Calculated properties

We ran r2SCAN+U on NiY<sub>2</sub>KO<sub>4</sub> [C2/m] and found that its average volume per atom is 15.7 Å³ per atom. We ran r2SCAN+rVV10 on PbHgPd<sub>2</sub> [Fm-3m] and found that its average volume per atom is 18.4 Å³ per atom.